Calculated properties

crystal & theory & remark & result \\
\hline
MoSe2(0001)/AlInN2(100) [wurtzite (11-20)] heterojunction & r²SCAN+rVV10 with HSE06 band edges & - & valence band offset Ev(film) − Ev(substrate) 0.23 eV; conduction band offset Ec(film) − Ec(substrate) -0.89 eV \\
Ta3N5(110)/Co(0001) interface & r²SCAN+rVV10 & this method failed its lab check & work of separation (WoS) 2.10 J/m2; work of adhesion (capped at twice the metal surface energy) 2.10 J/m2; equilibrium contact angle 100 deg \\
AlSb0.6875As0.3125/InAs, pseudomorphic on GaSb(110) & HSE06 + spin-orbit coupling & - & conduction band offset Ec(second layer) − Ec(first layer) -1.321 eV; valence band offset Ev(first layer) − Ev(second layer) 0.114 eV; calculated bandgap of the first layer 1.460 eV; calculated bandgap of the second layer 0.253 eV \\
film of CaF2(110) on SrSb2O6(11-20) & r²SCAN+rVV10 & - & work of interfacial separation 0.90 J/m2; shortest distance across the interface 2.00 Å; interface dipole barrier -1.90 eV \\
film of CaAgP(10-10) on RuGa2(001) & r²SCAN+rVV10 & - & work of interfacial separation 2.20 J/m2; shortest distance across the interface 2.50 Å \\
B6As(10-11)/cubic GaN(110) heterojunction & r²SCAN+rVV10 with HSE06 band edges & - & valence band offset Ev(film) − Ev(substrate) 0.27 eV; conduction band offset Ec(film) − Ec(substrate) 0.66 eV \\
ErPt3/SiGe(001) contact & r2SCAN & - & interface energy per unit area -0.08 J/m2 \\
Aea2 Si2CN4(100) on P3221 SiO2(01-11) & r²SCAN+rVV10 with HSE06 band edges & - & valence band offset Ev(film) − Ev(substrate) 2.05 eV; conduction band offset Ec(film) − Ec(substrate) -0.04 eV \\
film of Sr2NBr(10-14) on ScF3(110) & r²SCAN+rVV10 & - & work of interfacial separation 0.89 J/m2; shortest distance across the interface 2.02 Å; interface dipole barrier -3.32 eV \\
Hf0.5Si0.5O1.71N0.19/4H-SiC insulator-semiconductor interface & dielectric-dependent PBE0 & a learned potential made the glass & calculated energy gap of the insulator 6.349 eV \\
film of CdZnTe2(112) [zincblende (110)] on ZrSiO4(110) & r²SCAN+rVV10 & - & work of interfacial separation 0.43 J/m2; shortest distance across the interface 2.06 Å; interface dipole barrier -0.02 eV \\
CuAlSe2(110)/Ge(110) heterojunction & r²SCAN+rVV10 with dielectric-dependent hybrid r²SCAN band edges & not checked against measurements & valence band offset Ev(film) − Ev(substrate) -1.32 eV; conduction band offset Ec(film) − Ec(substrate) 0.63 eV \\